compound	case	method	remark	ground-state q_Bader(Ir) [e]	net Bader charge of the core-ionized iridium atom, core-hole charge included [e]
bare Ir(111) slab	surface Ir atom (bonded to 9 Ir, and to N of the adsorbate; 0.1 Å above the adsorbate-free surface's top heavy atom) beside intact adsorbed N2O, coverage 0.98 × 10¹⁴ cm⁻²	r2SCAN on r2SCAN+rVV10 geometries	at best metastable, as a reacted form is lower	0.18	0.01